Calculated properties

| formula | space group | system | method | remark | result |
|---|---|---|---|---|---|
| Pb3Zn5S8 | P3m1, no. 156 | fixed Pb3Cd5S8 cell | HSE06 hybrid DFT | - | calculated smallest valence-to-conduction band gap at the same k-point 1.320 eV |
| C14H16N2Se6 | P-1, no. 2 | 4 GPa | r2SCAN+D3(BJ) | doubtful | hole effective mass m_h* harmonically averaged over directions 1.943 m_e |